the gas-phase dissociative electron attachment e⁻ + Fe(CO)(NO) → Fe(CO)⁻ + NO by PBE0-D3(BJ)//ωB97X-D3(BJ) (remark: not checked against measurements) → Eth (thermochemical, 0 K) 1.48 eV